Compound  Space group  Functional  Remark  Energy relative to the composition-weighted average of Ti₆BSi₂ and Ti₆CSi₂ in their P-62m forms [meV/atom]
Ti₁₂BCSi₄  No. 189  PBEsol  doubtful: it includes the strain energy of another functional's geometry  -3.172